First-principles data

Within r²SCAN, the La-Au-Zn compound La$_2$AuZn$_{16}$ in R3m is found to have a real part of the relative permittivity at 633 nm of -5.6 and an imaginary part of the dielectric constant at a wavelength of 633 nm of 31. the calcium zinc germanide CaZn$_2$Ge$_2$ in C2/m was studied in r²SCAN, where its real part of the relative permittivity at 633 nm equals 9.6 and its imaginary part of the dielectric constant at a wavelength of 633 nm equals 30. the V-Ni-Pd compound VNi$_6$Pd in P4/mmm was studied in r²SCAN, where its real part of the relative permittivity at 633 nm equals -19 and its imaginary part of the dielectric constant at a wavelength of 633 nm equals 34. the tin antimonide SnSb in Cmcm was studied in r2SCAN+rVV10, where its real part of the relative permittivity at 633 nm equals -9.7 and its imaginary part of the dielectric constant at a wavelength of 633 nm equals 23. Within r²SCAN, the Eu-Zn-Ga compound Eu$_2$ZnGa in Fm$\bar{3}$m is found to have a real part of the relative permittivity at 633 nm of 0.53 and an imaginary part of the dielectric constant at a wavelength of 633 nm of 17. the Ti-Mn-Al compound TiMn$_5$Al$_4$ in P4/mmm was studied in r²SCAN, where its real part of the relative permittivity at 633 nm equals 1.2 and its imaginary part of the dielectric constant at a wavelength of 633 nm equals 19. Within r²SCAN, ScPdCu4 in F-43m is found to have a real part of the relative permittivity at 633 nm of -2.7 and an imaginary part of the dielectric constant at a wavelength of 633 nm of 19. the scandium cobalt arsenide ScCoAs$_2$ in P4/nmm was studied in r²SCAN, where its real part of the relative permittivity at 633 nm equals -7.2 and its imaginary part of the dielectric constant at a wavelength of 633 nm equals 17. Within r2SCAN+rVV10, the tin bismuth antimonide Sn$_5$BiSb$_4$ in I4/mmm is found to have a real part of the relative permittivity at 633 nm of -37 and an imaginary part of the dielectric constant at a wavelength of 633 nm of 21. Within r²SCAN, CaLa6In5 in Immm is found to have a real part of the relative permittivity at 633 nm of -3.3 and an imaginary part of the dielectric constant at a wavelength of 633 nm of 21. Within r²SCAN, the Pt-Sn compound Pt$_7$Sn in Fm$\bar{3}$m is found to have a real part of the relative permittivity at 633 nm of -12 and an imaginary part of the dielectric constant at a wavelength of 633 nm of 25. Within r²SCAN, the Ti-Rh-Zn compound Ti$_2$Rh$_2$Zn in Immm is found to have a real part of the relative permittivity at 633 nm of 5.9 and an imaginary part of the dielectric constant at a wavelength of 633 nm of 19. Within r²SCAN, the Ba-Mg-Al-Sn compound Ba$_2$Mg$_3$AlSn$_4$ in P$\bar{4}$m2 is found to have a real part of the relative permittivity at 633 nm of 9.7 and an imaginary part of the dielectric constant at a wavelength of 633 nm of 18. Within r²SCAN, the Tb-Ni-Al compound TbNiAl in P$\bar{6}$2m is found to have a real part of the relative permittivity at 633 nm of 2.6 and an imaginary part of the dielectric constant at a wavelength of 633 nm of 20. Within r²SCAN, the magnesium niobium boride Mg$_2$NbB$_6$ in P6/mmm is found to have a real part of the relative permittivity at 633 nm of 9.3 and an imaginary part of the dielectric constant at a wavelength of 633 nm of 4.0. Within r²SCAN, La2NiSn3 in Pmm2 is found to have a real part of the relative permittivity at 633 nm of 1.1 and an imaginary part of the dielectric constant at a wavelength of 633 nm of 16.